Calculated properties

In2Ga3P3Bi2 (R3m) by GGA-PBEsol => wavenumber of the lowest-lying optical phonon at the Brillouin zone centre (negative if imaginary) 17.94 cm-1
Sr2CaTe3 (P-3m1) by GGA-PBEsol => wavenumber of the lowest-lying optical phonon at the Brillouin zone centre (negative if imaginary) 66.18 cm-1, mean electronic dielectric constant ε∞ 6.455, average lattice thermal conductivity at room temperature 5.763 W/(m K), phonon thermal conductivity perpendicular to the c-axis at room temperature 5.656 W/(m K), κL along the c axis at room temperature 5.978 W/(m K), mean κ_lat of the monoisotopic crystal at room temperature 5.923 W/(m K)
In4AlN5 (Imm2), -1.2% uniaxial strain along [010] by GFN1-xTB (tight binding) => wavenumber of the lowest-lying optical phonon at the Brillouin zone centre (negative if imaginary) 60.22 cm-1
Ta2WSi6 (C222) by GGA-PBEsol => wavenumber of the lowest-lying optical phonon at the Brillouin zone centre (negative if imaginary) 123.0 cm-1
WMn2Pt (P4/mmm), +1.6% uniaxial strain along [110], other dimensions held by PET-OMat-S (machine-learned potential) => wavenumber of the lowest-lying optical phonon at the Brillouin zone centre (negative if imaginary) 100.5 cm-1
ZnHgTe2 (P3m1), +1.5% biaxial strain in the (11-20) plane by r²SCAN => wavenumber of the lowest-lying optical phonon at the Brillouin zone centre (negative if imaginary) 18.33 cm-1
V2Ru3Ir3 (P-6m2) by GGA-PBEsol => wavenumber of the lowest-lying optical phonon at the Brillouin zone centre (negative if imaginary) 101.6 cm-1
HfAg5 (P4/mmm) by r²SCAN => wavenumber of the lowest-lying optical phonon at the Brillouin zone centre (negative if imaginary) 53.74 cm-1
Ag6AsPS8 (Pm), uniaxial [100] strain of -0.8% by r²SCAN => wavenumber of the lowest-lying optical phonon at the Brillouin zone centre (negative if imaginary) 22.34 cm-1
Ta5Au (C2/m) by PET-OMat-S (machine-learned potential) => wavenumber of the lowest-lying optical phonon at the Brillouin zone centre (negative if imaginary) 84.47 cm-1
Hf3Sc2Zn (P4/mmm) by r²SCAN => wavenumber of the lowest-lying optical phonon at the Brillouin zone centre (negative if imaginary) 57.34 cm-1
chalcopyrite CuGaSe2, (100) in-plane biaxial strain of +1%, no out-of-plane cell relaxation by PET-OMat-S (machine-learned potential) => wavenumber of the lowest-lying optical phonon at the Brillouin zone centre (negative if imaginary) 60.44 cm-1
LaNiSb (P63/mmc) by HSE => wavenumber of the lowest-lying optical phonon at the Brillouin zone centre (negative if imaginary) 42.27 cm-1
HfNbV2C4 (P2/m) by PET-OMat-S (machine-learned potential) => wavenumber of the lowest-lying optical phonon at the Brillouin zone centre (negative if imaginary) 85.97 cm-1
Ag3Sn4 (R-3m) by GGA-PBEsol => wavenumber of the lowest-lying optical phonon at the Brillouin zone centre (negative if imaginary) 44.78 cm-1
Mg3PbSe4 (I-42m) by r²SCAN => wavenumber of the lowest-lying optical phonon at the Brillouin zone centre (negative if imaginary) 53.45 cm-1, mean electronic dielectric constant ε∞ 5.169, direction-averaged n(0) 2.273, optical anisotropy Δn (ne − no) -0.056
A15 Ta3Au (Pm-3n), under biaxial strain of +1% in the (001) plane by HSE12 => wavenumber of the lowest-lying optical phonon at the Brillouin zone centre (negative if imaginary) 74.22 cm-1
SrNiCuAl (R3m) by GGA-PBEsol => wavenumber of the lowest-lying optical phonon at the Brillouin zone centre (negative if imaginary) 77.81 cm-1, basal-plane ρe-ph at room temperature 8.835 μΩ·cm, phonon-limited electrical resistivity ρc at room temperature 37.39 μΩ·cm, λ 0.320, 300 K electron mean free path 10.03 nm
CoAg7 (I4/mmm), in the CoPd7 lattice by MACE-MPA-0 (machine-learned potential) => wavenumber of the lowest-lying optical phonon at the Brillouin zone centre (negative if imaginary) 103.8 cm-1
MgZn3S4 (P3m1), on the lattice of MgCd3S4 by PET-OMat-S (machine-learned potential) => wavenumber of the lowest-lying optical phonon at the Brillouin zone centre (negative if imaginary) 52.41 cm-1
ZrCu2Ga (Fm-3m), -1.5% uniaxial strain along [111] by SevenNet-0 (machine-learned potential) => wavenumber of the lowest-lying optical phonon at the Brillouin zone centre (negative if imaginary) 106.4 cm-1
Ba2SSe (R3m) by r²SCAN => wavenumber of the lowest-lying optical phonon at the Brillouin zone centre (negative if imaginary) 66.74 cm-1, average lattice thermal conductivity at room temperature 3.266 W/(m K), phonon thermal conductivity perpendicular to the c-axis at room temperature 3.347 W/(m K), κL along the c axis at room temperature 3.104 W/(m K), mean κ_lat of the monoisotopic crystal at room temperature 3.293 W/(m K)
ordered HgS0.25Te0.75 (R3m) by GGA-PBEsol => wavenumber of the lowest-lying optical phonon at the Brillouin zone centre (negative if imaginary) 16.09 cm-1
Sr2SbSnBi (P21/m) by PET-MAD-S 1.6 (machine-learned potential) => wavenumber of the lowest-lying optical phonon at the Brillouin zone centre (negative if imaginary) 36.02 cm-1
GeSi6C (P3m1), under biaxial strain of +1.5% in the (0001) plane by HSE => wavenumber of the lowest-lying optical phonon at the Brillouin zone centre (negative if imaginary) 68.23 cm-1
Ca2AuN (R-3m) by GGA-PBEsol => wavenumber of the lowest-lying optical phonon at the Brillouin zone centre (negative if imaginary) 76.37 cm-1
MgO (Fm-3m), shear strain of +4.5% between the [001] and [110] directions by r2SCAN+D3(BJ) => wavenumber of the lowest-lying optical phonon at the Brillouin zone centre (negative if imaginary) 409.5 cm-1, mean electronic dielectric constant ε∞ 2.989, direction-averaged n(0) 1.729 [experiment: unstrained MgO (Fm-3m): refractive index 1.7 (approximate); unstrained MgO (NaCl type, Fm-3m): electronic permittivity 3]
Hf2SnSe6 (P-3m1), +1.5% biaxial strain in the (0001) plane, other dimensions held by r2SCAN+D3(BJ) => wavenumber of the lowest-lying optical phonon at the Brillouin zone centre (negative if imaginary) 16.07 cm-1
RhGa2 (I4/mcm) by HISS (remark: doubtful) => wavenumber of the lowest-lying optical phonon at the Brillouin zone centre (negative if imaginary) 111.5 cm-1
Mn2As (P4/nmm) by r²SCAN => wavenumber of the lowest-lying optical phonon at the Brillouin zone centre (negative if imaginary) 94.70 cm-1
Nb3AuN (Pm-3m) by GGA-PBEsol => wavenumber of the lowest-lying optical phonon at the Brillouin zone centre (negative if imaginary) 114.1 cm-1
HfPdGa (P-6m2) by PET-OMat-S (machine-learned potential) => wavenumber of the lowest-lying optical phonon at the Brillouin zone centre (negative if imaginary) 85.13 cm-1